Calculated properties

## tetragonal ordered Mg0.5Zn0.5Se (#115), silicon substitutional on selenium, atomically ordered alloy
DD-RSH-CAM results
remark: this charge state isn't settled
distance from the Si atom to its nearest neighbour, Se (charge +4): 2.36 Å
displacement of the Si atom from the lattice site (charge +4): 2.30 Å
distance from the Si atom to its nearest neighbour, Zn (charge +2): 2.34 Å
displacement of the Si atom from the lattice site (charge +2): 1.96 Å
distance from the Si atom to its nearest neighbour, Zn (charge 0): 2.42 Å
displacement of the Si atom from the lattice site (charge 0): 0.20 Å